First-principles data

Q: What does r²SCAN give for In3S4 in Fd-3m?
A: The minimum plasma energy over polarizations is 3.54 eV, the second-highest principal plasma energy divided by the highest is 1, the integrated solar absorptance A_sol of an optically flat surface is 64 %, the daylight transmittance at a film thickness of 10 nm is 90 %, the plasmonic figure of merit −ε′/ε″ at 633 nm is 0.00 and the reflectivity at 633 nm is 10 %.

Q: What does r²SCAN+rVV10 give for Sr3Ag8TiNb3O13 in C2 (wavelength: 633, thickness: 10)?
A: The minimum plasma energy over polarizations is 0.01 eV, the second-highest principal plasma energy divided by the highest is 1, the width of the transparency window above the lowest plasmon is 0.95 eV, the reflectivity at 633 nm is 51 %, the plasmonic figure of merit −ε′/ε″ at 633 nm is 0.00 and the L* value is 62.

Q: What does r²SCAN give for HfTaN2 in R-3m?
A: The minimum plasma energy over polarizations is 7.47 eV, the second-highest principal plasma energy divided by the highest is 1, the integrated solar absorptance A_sol of an optically flat surface is 13 %, the daylight transmittance at a film thickness of 10 nm is 32 %, the plasmonic figure of merit −ε′/ε″ at 633 nm is 2.84 and the reflectivity at 633 nm is 88 %.

Q: What does GGA-PBEsol give for Ba2Pd in I41/amd (wavelength: 633, thickness: 10)?
A: The minimum plasma energy over polarizations is 2.23 eV, the second-highest principal plasma energy divided by the highest is 0.92, the reflectivity at 633 nm is 46 %, the plasmonic figure of merit −ε′/ε″ at 633 nm is 0.19, the L* value is 74 and the CIELAB red–green component is -3.

Task: estimate the r²SCAN+rVV10 result for Cu3InS4 in I-42m.
Answer: minimum plasma energy over polarizations 3.52 eV, second-highest principal plasma energy divided by the highest 0.89, integrated solar absorptance A_sol of an optically flat surface 52 %, daylight transmittance at a film thickness of 200 nm 31 %, plasmonic figure of merit −ε′/ε″ at 555 nm 0.00 and reflectivity at 555 nm 6 %

Q: What does r²SCAN give for Ca4ZrN3 in P21/m (wavelength: 633, thickness: 10)?
A: The minimum plasma energy over polarizations is 0.37 eV, the second-highest principal plasma energy divided by the highest is 0.64, the width of the transparency window above the lowest plasmon is 0.00 eV, the reflectivity at 633 nm is 19 %, the plasmonic figure of merit −ε′/ε″ at 633 nm is 0.00 and the L* value is 51.

Q: What does GGA-PBEsol give for Li12Ca2La2Te3 in P4/nmm (wavelength: 800, thickness: 10)?
A: The minimum plasma energy over polarizations is 1.27 eV, the second-highest principal plasma energy divided by the highest is 1, the width of the transparency window above the lowest plasmon is 0.00 eV, the reflectivity at 800 nm is 87 %, the plasmonic figure of merit −ε′/ε″ at 800 nm is 4.08 and the L* value is 78.

Task: estimate the GGA-PBEsol result for VTc in Pm-3m (wavelength: 633, thickness: 10).
Answer: minimum plasma energy over polarizations 5.73 eV, second-highest principal plasma energy divided by the highest 1, reflectivity at 633 nm 59 %, plasmonic figure of merit −ε′/ε″ at 633 nm 0.00, L* value 83 and CIELAB red–green component -2

Task: estimate the r²SCAN+rVV10 result for In4S5 in C2/m.
Answer: minimum plasma energy over polarizations 2.63 eV, second-highest principal plasma energy divided by the highest 0.71, integrated solar absorptance A_sol of an optically flat surface 58 %, daylight transmittance at a film thickness of 10 nm 84 %, plasmonic figure of merit −ε′/ε″ at 633 nm 0.00 and reflectivity at 633 nm 11 %

Task: estimate the r²SCAN result for Ba3LaSn4O12 in Im-3m.
Answer: minimum plasma energy over polarizations 3.01 eV, second-highest principal plasma energy divided by the highest 1, integrated solar absorptance A_sol of an optically flat surface 67 %, daylight transmittance at a film thickness of 10 nm 98 %, plasmonic figure of merit −ε′/ε″ at 633 nm 0.00 and reflectivity at 633 nm 2 %

Task: estimate the r²SCAN+rVV10 result for CuMg2Se6 in P21/c.
Answer: minimum plasma energy over polarizations 1.81 eV, second-highest principal plasma energy divided by the highest 0.72, integrated solar absorptance A_sol of an optically flat surface 73 %, daylight transmittance at a film thickness of 200 nm 1 %, plasmonic figure of merit −ε′/ε″ at 555 nm 0.00 and reflectivity at 555 nm 26 %

Task: estimate the r²SCAN+rVV10 result for InGaHf3N3SeCl in P-3 (wavelength: 633, thickness: 10).
Answer: minimum plasma energy over polarizations 0.06 eV, second-highest principal plasma energy divided by the highest 1, width of the transparency window above the lowest plasmon 0.00 eV, reflectivity at 633 nm 69 %, plasmonic figure of merit −ε′/ε″ at 633 nm 0.00 and L* value 81

Q: What does r²SCAN give for Ag6Mg3Ge4O12 in C2/m?
A: The minimum plasma energy over polarizations is 0.01 eV, the second-highest principal plasma energy divided by the highest is 1, the integrated solar absorptance A_sol of an optically flat surface is 53 %, the daylight transmittance at a film thickness of 10 nm is 97 %, the plasmonic figure of merit −ε′/ε″ at 633 nm is 0.00 and the reflectivity at 633 nm is 55 %.

Task: estimate the r²SCAN result for ScTh4O4S5 in I4/mmm.
Answer: minimum plasma energy over polarizations 0.66 eV, second-highest principal plasma energy divided by the highest 1, integrated solar absorptance A_sol of an optically flat surface 78 %, plasmonic figure of merit −ε′/ε″ at 1064 nm 0.00, reflectivity at 1064 nm 7 % and difference in %R between polarizations (λ = 1064 nm) 11 points

Task: estimate the r²SCAN+rVV10 result for Au6Ge5S9 in P2221 (wavelength: 555, thickness: 200).
Answer: minimum plasma energy over polarizations 0.00 eV, second-highest principal plasma energy divided by the highest 0.91, reflectivity at 555 nm 24 %, plasmonic figure of merit −ε′/ε″ at 555 nm 0.00, L* value 59 and CIELAB red–green component 11

Task: estimate the r²SCAN result for Tb2PS in R-3m.
Answer: minimum plasma energy over polarizations 5.01 eV, second-highest principal plasma energy divided by the highest 1, integrated solar absorptance A_sol of an optically flat surface 47 %, daylight transmittance at a film thickness of 200 nm 15 %, plasmonic figure of merit −ε′/ε″ at 555 nm 0.00 and reflectivity at 555 nm 14 %

Q: What does r²SCAN give for Mg3Sc4O8 in R-3m (wavelength: 633, thickness: 10)?
A: The minimum plasma energy over polarizations is 0.56 eV, the second-highest principal plasma energy divided by the highest is 1, the width of the transparency window above the lowest plasmon is 3.56 eV, the reflectivity at 633 nm is 18 %, the plasmonic figure of merit −ε′/ε″ at 633 nm is 0.00 and the L* value is 30.

Q: What does r²SCAN+rVV10 give for Sr2LaGe3O9 in P-3m1?
A: The minimum plasma energy over polarizations is 3.61 eV, the second-highest principal plasma energy divided by the highest is 1, the integrated solar absorptance A_sol of an optically flat surface is 54 %, the daylight transmittance at a film thickness of 10 nm is 98 %, the plasmonic figure of merit −ε′/ε″ at 633 nm is 0.00 and the reflectivity at 633 nm is 4 %.

Q: What does r²SCAN give for Ti5Ge2N8 in R-3m?
A: The minimum plasma energy over polarizations is 0.20 eV, the second-highest principal plasma energy divided by the highest is 1, the integrated solar absorptance A_sol of an optically flat surface is 44 %, the daylight transmittance at a film thickness of 10 nm is 79 %, the plasmonic figure of merit −ε′/ε″ at 800 nm is 4.25 and the reflectivity at 800 nm is 85 %.

Q: What does r²SCAN give for Na2Nd2TbTe2Se3 in R3m (wavelength: 633, thickness: 10)?
A: The minimum plasma energy over polarizations is 0.12 eV, the second-highest principal plasma energy divided by the highest is 1, the width of the transparency window above the lowest plasmon is 0.00 eV, the reflectivity at 633 nm is 34 %, the plasmonic figure of merit −ε′/ε″ at 633 nm is 0.00 and the L* value is 51.

Task: estimate the r²SCAN result for LaPt2O4 in P42/mmc.
Answer: minimum plasma energy over polarizations 0.92 eV, second-highest principal plasma energy divided by the highest 1, integrated solar absorptance A_sol of an optically flat surface 55 %, daylight transmittance at a film thickness of 10 nm 90 %, plasmonic figure of merit −ε′/ε″ at 633 nm 0.00 and reflectivity at 633 nm 30 %

Q: What does r²SCAN give for CsMo3S3 in P63/m?
A: The minimum plasma energy over polarizations is 0.00 eV, the second-highest principal plasma energy divided by the highest is 0.00, the integrated solar absorptance A_sol of an optically flat surface is 67 %, the daylight transmittance at a film thickness of 200 nm is 7 %, the plasmonic figure of merit −ε′/ε″ at 555 nm is 0.00 and the reflectivity at 555 nm is 33 %.

Task: estimate the r²SCAN result for Si3As2Se8 in Pccm.
Answer: minimum plasma energy over polarizations 0.08 eV, second-highest principal plasma energy divided by the highest 0.81, integrated solar absorptance A_sol of an optically flat surface 53 %, daylight transmittance at a film thickness of 10 nm 78 %, plasmonic figure of merit −ε′/ε″ at 633 nm 0.15 and reflectivity at 633 nm 50 %

Task: estimate the r²SCAN+rVV10 result for K4Ba3Bi7O21 in R-3m.
Answer: minimum plasma energy over polarizations 3.55 eV, second-highest principal plasma energy divided by the highest 1, integrated solar absorptance A_sol of an optically flat surface 58 %, daylight transmittance at a film thickness of 200 nm 10 %, plasmonic figure of merit −ε′/ε″ at 555 nm 0.00 and reflectivity at 555 nm 10 %

Q: What does r²SCAN give for LaFe4P12 in Im-3 (wavelength: 633, thickness: 10)?
A: The minimum plasma energy over polarizations is 1.60 eV, the second-highest principal plasma energy divided by the highest is 1, the reflectivity at 633 nm is 48 %, the plasmonic figure of merit −ε′/ε″ at 633 nm is 0.00, the L* value is 75 and the CIELAB red–green component is 1.

Q: What does r²SCAN give for Y14N9S5 in R-3m?
A: The minimum plasma energy over polarizations is 0.72 eV, the second-highest principal plasma energy divided by the highest is 1, the integrated solar absorptance A_sol of an optically flat surface is 57 %, the daylight transmittance at a film thickness of 200 nm is 9 %, the plasmonic figure of merit −ε′/ε″ at 555 nm is 0.00 and the reflectivity at 555 nm is 10 %.

Task: estimate the r²SCAN result for Sr6V5MoO18 in P-3m1 (wavelength: 633, thickness: 10).
Answer: minimum plasma energy over polarizations 0.43 eV, second-highest principal plasma energy divided by the highest 0.72, width of the transparency window above the lowest plasmon 0.00 eV, reflectivity at 633 nm 11 %, plasmonic figure of merit −ε′/ε″ at 633 nm 0.00 and L* value 33

Task: estimate the r²SCAN result for HfNb14O33 in P-4m2.
Answer: minimum plasma energy over polarizations 0.02 eV, second-highest principal plasma energy divided by the highest 1, integrated solar absorptance A_sol of an optically flat surface 62 %, daylight transmittance at a film thickness of 10 nm 87 %, plasmonic figure of merit −ε′/ε″ at 633 nm 0.00 and reflectivity at 633 nm 11 %

Q: What does r²SCAN give for Bi2GaO5 in C2/c?
A: The minimum plasma energy over polarizations is 0.45 eV, the second-highest principal plasma energy divided by the highest is 0.43, the integrated solar absorptance A_sol of an optically flat surface is 82 %, the daylight transmittance at a film thickness of 10 nm is 86 %, the plasmonic figure of merit −ε′/ε″ at 633 nm is 0.00 and the reflectivity at 633 nm is 13 %.

Task: estimate the r²SCAN+rVV10 result for Sr2BiF2 in I4/mmm.
Answer: minimum plasma energy over polarizations 0.04 eV, second-highest principal plasma energy divided by the highest 1, integrated solar absorptance A_sol of an optically flat surface 42 %, daylight transmittance at a film thickness of 10 nm 97 %, plasmonic figure of merit −ε′/ε″ at 633 nm 1.89 and reflectivity at 633 nm 67 %

Q: What does r²SCAN give for Ca3YO4 in R-3m?
A: The minimum plasma energy over polarizations is 0.50 eV, the second-highest principal plasma energy divided by the highest is 1, the integrated solar absorptance A_sol of an optically flat surface is 49 %, the daylight transmittance at a film thickness of 10 nm is 92 %, the plasmonic figure of merit −ε′/ε″ at 633 nm is 2.31 and the reflectivity at 633 nm is 71 %.

Q: What does r²SCAN give for MgTi4N5 in I4/m?
A: The minimum plasma energy over polarizations is 4.29 eV, the second-highest principal plasma energy divided by the highest is 0.67, the integrated solar absorptance A_sol of an optically flat surface is 41 %, the daylight transmittance at a film thickness of 10 nm is 75 %, the plasmonic figure of merit −ε′/ε″ at 633 nm is 1.19 and the reflectivity at 633 nm is 61 %.